Calculated properties

Within SevenNet-0 (machine-learned potential), Nb3Si5C8 (#156) is found to have a volume of 11.8 Å³/atom.
Mn5Fe (Cm) was studied in MEAM (force field), where its volume equals 12.3 Å³/atom.
Within GFN1-xTB (tight binding), Ge3Si2C (#8) is found to have a volume of 18.8 Å³/atom.
Within GGA-PBEsol, Rh2NbZr2 (#71) is found to have a volume of 18.4 Å³/atom.
Within HSE06+D3, C7H4BrNS (P21) is found to have a volume of 13.2 Å³/atom.
Al4Ni2PtW (#160) was studied in GGA-PBEsol, where its volume equals 13.2 Å³/atom.
Within DFT-LDA, Ga2Sb2Se3Te3 (#10) is found to have a volume of 26.0 Å³/atom.
Within r²SCAN, Cu5TiAs (#123) is found to have a volume of 14.0 Å³/atom.
Within HSE, InAuSr (#62) ((001) in-plane biaxial strain of +0.75%) is found to have a volume of 26.8 Å³/atom.
Within vdW-DF-cx, AlCd3Pt4 (#139) is found to have a volume of 16.3 Å³/atom.
K2TiWN4 (I-4) was studied in HSE, where its volume equals 17.4 Å³/atom.
Sr2CoZnO2Se2 (P3m1) was studied in PBE0, where its volume equals 20.7 Å³/atom.